{"formula": "Mg2AlTaN4", "sg": "Pmn21", "xc": "r2SCAN", "dh [pC/N]": 4.1, "minimum principal converse piezoelectric coefficient d with the field along the polar axis [pC/N]": -6.1, "maximum shear-mode piezoelectric charge coefficient [pC/N]": 16.9, "maximum thickness-shear electromechanical coupling coefficient k² [%]": 15.4, "sensor FOM (clamped thin film) [GV/m]": 13.6}